Computed values

We ran r²SCAN+rVV10 on the fluoranil(10-2) surface [P21/c] and found that its surface energy is 0.14 J m⁻².
When Pb2Rb2Se3 [C2/c] is calculated with HSE06, the calculated bandgap energy is 1.41 eV.
We ran r²SCAN on dilute-limit Cu incorporation in Ti5ZrC3 [C2/m] and found that its enthalpy of solution of Cu is 1.70 eV, its copper solution energy E_sol at saturation is 2.08 eV, its volume change per Cu solute atom is 12.5 Å^3 and its excess of the dissolution enthalpy at saturation over its element-referenced value is 0.38 eV.
We ran r²SCAN on AlMg14LiO16 [P4/mmm] and found that its total magnetic moment per atom is 0.00 μ_B/atom.
When GaCd2LiS4 [I-42m] is calculated with r²SCAN, the V/N is 22.7 Å3/atom.
When the AuPd6Fe(331) surface [Fm-3m] is calculated with r²SCAN, the surface energy is 1.63 J m⁻².
When a neutral O monovacancy (VO) in pyrochlore yttrium hafnate is calculated with r²SCAN, the change in net magnetic moment per vacancy is 0.00 Bohr magnetons.
When SnTi2O6 [P-31m] is calculated with derived from HSE06, and from the study of self-trapping (r²SCAN, with the carrier's self-interaction removed), with any spin-orbit correction, the calculated band gap (including any spin-orbit correction) minus the self-trapped hole level depth is 1.96 eV.
We ran HSE06 on CoSb3C8N8H20F24 [P1] and found that its calculated bandgap energy is 2.63 eV.
When the Sn2BaP2(0001) surface [R-3m] is calculated with r²SCAN+rVV10, the surface energy is 0.34 J m⁻².
When Bi5Ba3 [Cmcm] is calculated with r²SCAN+rVV10, the ⟨γ⟩_Wulff is 0.46 J m⁻², the flatness of the crystal's equilibrium form is 1.03, the elongation of the Wulff polyhedron is 1.01, the degree of sphericity of the equilibrium crystal habit is 0.95 and the 5 nm particle formation energy is -0.660 eV per atom.
When the L12 AgCu3(221) surface is calculated with RPBE, the work function Φ is 4.27 eV.
We ran r²SCAN on Zr6ON [R-3] and found that its shear modulus G is 67 GPa and its Young's modulus of elasticity is 173 GPa.
When TcRu11O48 [P1] is calculated with HSE06, the calculated bandgap energy is 2.41 eV.
We ran r²SCAN+rVV10 on CdC6H9N9·3H2O [Cc] and found that its ρ_calc is 2.07 g/cm³, its ΔE vs. competing phases is 181 meV/atom and its cohesive energy of the solid is 4.23 eV per atom.
We ran B3LYP on Mg31CaGe16 [I-43m] and found that its V/N is 22.3 Å3/atom.
We ran PBEsol on Ag32TaSc31 [Im-3m] and found that its K_0 is 94 GPa.
We ran r²SCAN on Sc2MgO4 [Fd-3m] and found that its shear modulus G is 81 GPa and its Young's modulus of elasticity is 207 GPa.
When zirconium trisulfide [P21/m] is calculated with r²SCAN+D4, the exfoliation energy per unit area is 16.1 meV Å⁻².
When bismuth copper oxysulfide [P4/nmm] is calculated with r²SCAN, the heat of formation is -0.76 eV per atom.
We ran r²SCAN on Ti4CdC3 [P63/mmc] and found that its total magnetic moment per atom is 0.00 μ_B/atom.
We ran HSE06 on SrCs2Cl4 [I4/mmm] and found that its calculated smallest direct band-gap energy E_g,dir is 6.23 eV.
We ran r²SCAN on the Ag24Sb7NS32(010) surface [Cm] and found that its surface energy is 0.39 J m⁻².
When a neutral N monovacancy (VN) in CaBN [Cmcm] (in the nitrogen-rich limit) is calculated with r²SCAN, the formation enthalpy is 2.82 eV.